Computed values

1. gaseous IrBr3, name: iridium tribromide: PBE0-D3(BJ)//ωB97X-D3(BJ) (remark: not checked against measurements) ionisation energy (vertical) 9.08 eV, VEA 3.10 eV
2. gaseous MoO2, name: molybdenum dioxide: CCSD(T)//ωB97X-D3(BJ) (remark: not checked against measurements) ionisation energy (vertical) 8.55 eV, VEA 1.73 eV, electron affinity (adiabatic) 2.07 eV, first VDE of the corresponding monoanion 2.27 eV
3. gaseous GeH2Et, name: ethyldihydridogermanium: PBE0-D3(BJ)//ωB97X-D3(BJ) (remark: not checked against measurements) ionisation energy (vertical) 7.98 eV, adiabatic ionisation potential (AIP) 7.19 eV, VEA 0.75 eV, electron affinity (adiabatic) 1.39 eV, first VDE of the corresponding monoanion 1.86 eV
4. gaseous H2SO4, name: sulfuric acid: r²SCAN-D4//ωB97X-D3(BJ) (remark: this method's mean absolute error is over its lab check's limit) ionisation energy (vertical) 11.83 eV
5. gaseous WO(NH2), name: amidooxotungsten: CCSD(T)//ωB97X-D3(BJ) (remark: not checked against measurements) ionisation energy (vertical) 8.22 eV, VEA 1.22 eV
6. gaseous AlCl(OH2), name: aquachloroaluminium: B2GP-PLYP-D3(BJ)//ωB97X-D3(BJ) (remark: not checked against measurements) ionisation energy (vertical) 8.30 eV, adiabatic ionisation potential (AIP) 7.49 eV, electron affinity (adiabatic, anion in loosely held pieces) 0.19 eV, vertical detachment energy (VDE) of the anion as a loosely bound fragment complex 0.63 eV
7. gaseous AlMe2(dmae), name: (2-dimethylaminoethoxo)dimethylaluminium: PBE0-D3(BJ)//ωB97X-D3(BJ) (remark: not checked against measurements) ionisation energy (vertical) 8.26 eV, adiabatic ionisation potential (AIP) 7.84 eV
8. gaseous Ti(allyl)Cl3, name: (allyl)trichlorotitanium: ωB97M-V//ωB97X-D3(BJ) (remark: not checked against measurements) ionisation energy (vertical) 9.24 eV, adiabatic ionization energy (AIE) including structural rearrangement of the cation 8.49 eV, VEA 2.16 eV, electron affinity (adiabatic) 2.64 eV, first VDE of the corresponding monoanion 2.98 eV
9. gaseous BF(NH3), name: amminefluoroboron: B2GP-PLYP-D3(BJ)//ωB97X-D3(BJ) (remark: not checked against measurements) ionisation energy (vertical) 9.50 eV, adiabatic ionisation potential (AIP) 7.00 eV
10. gaseous O2CH, name: the neutral radical of the formato ligand: B2GP-PLYP-D3(BJ)//ωB97X-D3(BJ) (remark: not checked against measurements) ionisation energy (vertical) 12.00 eV, adiabatic ionization energy (AIE) including structural rearrangement of the cation 7.35 eV, VEA 3.31 eV, first VDE of the corresponding monoanion 3.87 eV
11. gaseous AsH2(CF3), name: (trifluoromethyl)arsine: ωB97M-V//ωB97X-D3(BJ) ionisation energy (vertical) 10.85 eV, adiabatic ionisation potential (AIP) 10.06 eV
12. gaseous Ga(OiPr)2, name: diisopropoxogallium: r²SCAN-D4//ωB97X-D3(BJ) (remark: not checked against measurements) ionisation energy (vertical) 7.60 eV, adiabatic ionisation potential (AIP) 6.84 eV, VEA 1.31 eV, electron affinity (adiabatic) 2.17 eV, first VDE of the corresponding monoanion 2.65 eV
13. gaseous ZrF2Cl2, name: dichlorodifluorozirconium: CCSD(T)//ωB97X-D3(BJ) ionisation energy (vertical) 12.30 eV
14. gaseous Te(NMe2), name: (dimethylamido)tellurium: ωB97M-V//ωB97X-D3(BJ) (remark: not checked against measurements; spin-contaminated) ionisation energy (vertical) 7.53 eV, adiabatic ionisation potential (AIP) 7.52 eV
15. gaseous WO2(OH)2, name: dihydroxodioxotungsten: ωB97M-V//ωB97X-D3(BJ) (remark: not checked against measurements) ionisation energy (vertical) 11.27 eV, adiabatic ionisation potential (AIP) 10.67 eV, electron affinity (adiabatic) 1.12 eV, first VDE of the corresponding monoanion 2.55 eV
16. gaseous InMeI, name: iodo(methyl)indium: r²SCAN-D4//ωB97X-D3(BJ) (remark: not checked against measurements) ionisation energy (vertical) 7.58 eV, adiabatic ionisation potential (AIP) 6.76 eV, electron affinity (adiabatic) 2.12 eV
17. gaseous RhCl2Br, name: bromodichlororhodium: r²SCAN-D4//ωB97X-D3(BJ) (remark: not checked against measurements; a ground state's spin is unsure) ionisation energy (vertical) 9.42 eV, adiabatic ionisation potential (AIP) 9.14 eV, VEA 2.87 eV, electron affinity (adiabatic) 3.94 eV
18. gaseous HfCl3(OiPr), name: trichloro(isopropoxo)hafnium: ωB97M-V//ωB97X-D3(BJ) (remark: not checked against measurements) ionisation energy (vertical) 10.96 eV, adiabatic ionisation potential (AIP) 10.11 eV, electron affinity (adiabatic) 0.61 eV, first VDE of the corresponding monoanion 2.03 eV
19. gaseous IrF2Cl, name: chlorodifluoroiridium: ωB97M-V//ωB97X-D3(BJ) (remark: not checked against measurements) ionisation energy (vertical) 10.62 eV, VEA 2.83 eV
20. gaseous NiF, name: nickel monofluoride: CCSD(T)//ωB97X-D3(BJ) (remark: not checked against measurements) ionisation energy (vertical) 9.40 eV, adiabatic ionisation potential (AIP) 9.23 eV
21. gaseous [GaF3]2, name: gallium trifluoride dimer: ωB97M-V//ωB97X-D3(BJ) (remark: probably too low, as the hole spreads too widely) ionisation energy (vertical) 14.82 eV
22. gaseous In(OMe)2, name: dimethoxoindium: B2GP-PLYP-D3(BJ)//ωB97X-D3(BJ) (remark: not checked against measurements) ionisation energy (vertical) 8.11 eV, adiabatic ionisation potential (AIP) 7.37 eV, VEA 1.99 eV, electron affinity (adiabatic) 2.56 eV, first VDE of the corresponding monoanion 2.93 eV
23. gaseous CdBr2, name: cadmium dibromide: ωB97M-V//ωB97X-D3(BJ) ionisation energy (vertical) 10.60 eV
24. gaseous TiF4(py), name: tetrafluoro(pyridine)titanium: B2GP-PLYP-D3(BJ)//ωB97X-D3(BJ) (remark: not checked against measurements) ionisation energy (vertical) 10.58 eV, adiabatic IE to a weakly bound cationic complex of fragments 9.83 eV, VEA 0.18 eV, electron affinity (adiabatic, anion in loosely held pieces) 1.14 eV, vertical detachment energy (VDE) of the anion as a loosely bound fragment complex 2.99 eV
25. gaseous ZrH2, name: zirconium dihydride: B2GP-PLYP-D3(BJ)//ωB97X-D3(BJ) (remark: not checked against measurements) ionisation energy (vertical) 7.02 eV, adiabatic ionisation potential (AIP) 6.96 eV
26. gaseous Ga(EtCp)Me, name: (ethylcyclopentadienyl)(methyl)gallium: B2GP-PLYP-D3(BJ)//ωB97X-D3(BJ) (remark: not checked against measurements) ionisation energy (vertical) 6.62 eV, adiabatic ionisation potential (AIP) 5.18 eV, VEA 0.77 eV, EA_ad (rearranged anion structure) 1.64 eV, E(neutral) − E(anion) at the rearranged anion geometry 2.30 eV
27. gaseous Nb(NtBu)H, name: (tert-butylimido)hydridoniobium: r²SCAN-D4//ωB97X-D3(BJ) (remark: not checked against measurements) ionisation energy (vertical) 6.69 eV, adiabatic ionisation potential (AIP) 6.62 eV, VEA 0.58 eV
28. gaseous Rh(allyl), name: (allyl)rhodium: CCSD(T)//ωB97X-D3(BJ) (remark: not checked against measurements) ionisation energy (vertical) 7.11 eV, adiabatic ionisation potential (AIP) 7.04 eV, VEA 0.29 eV
29. gaseous SbMe2, name: dimethylantimony: CCSD(T)//ωB97X-D3(BJ) (remark: not checked against measurements) ionisation energy (vertical) 7.52 eV, adiabatic ionisation potential (AIP) 7.49 eV, VEA 0.79 eV, electron affinity (adiabatic) 0.90 eV, first VDE of the corresponding monoanion 0.88 eV
30. gaseous SiCl(NH2)2, name: diamidochlorosilicon: PBE0-D3(BJ)//ωB97X-D3(BJ) (remark: not checked against measurements) ionisation energy (vertical) 7.84 eV, adiabatic ionisation potential (AIP) 6.26 eV, VEA 0.56 eV, electron affinity (adiabatic) 1.42 eV, first VDE of the corresponding monoanion 2.64 eV
31. gaseous 4-MeC6H4NH2, name: 4-methylaniline: r²SCAN-D4//ωB97X-D3(BJ) (remark: this method's mean absolute error is over its lab check's limit) ionisation energy (vertical) 7.47 eV
32. gaseous CoCp(CO)(N2), name: carbonyl(cyclopentadienyl)(dinitrogen)cobalt: r²SCAN-D4//ωB97X-D3(BJ) (remark: the double hybrid and the other functionals disagree; a ground state's spin is unsure) ionisation energy (vertical) 7.14 eV